DFT results

Compound & Space group & Case & Method & Remark & Result \\
\hline
Br4Cs3Fr3H2 & C2/m, #12 & - & r2SCAN & - & lowest zone-center optical phonon frequency (negative if imaginary) 20.87 cm⁻¹; average ε∞ 2.623; long-wavelength refractive index n∞ averaged over polarisation directions 1.620 \\
La3AlO & Pm-3m & +1.12% shear strain between [110] and [001] & HSE06 & - & electronic DOS in a window of about ±0.2 eV centered on the Fermi energy 0.388 states/eV per atom; elastic strain energy 0.382 meV atom⁻¹; shear stress component 0.436 GPa \\
CdGaY & P63mc, #186 & P = 4 GPa & MS1 & - & volume 21.2 Å³/atom \\
I6Li2Zr & R-3, #148 & - & LDA & - & electron band mass 1.30 m_0 \\
TaTi5C4Si2 & P3m1 & - & AM05 & doubtful: it includes the strain energy of another functional's geometry & ΔHf -0.86 eV atom⁻¹ \\
GaSb-I & - & (111) plane strained biaxially by +2.4% & PBEsol & - & elastic strain energy 9.821 meV atom⁻¹; average in-plane stress (tensile positive) 2.531 GPa \\
GaSnO3 & P-31m & - & HSE06 & - & calculated band gap 2.55 eV \\
ordered InAs0.8Sb0.2 & R3m, #160 & - & PET-MAD-S 1.6 (machine-learned potential) & - & lowest zone-center optical phonon frequency (negative if imaginary) 28.68 cm⁻¹ \\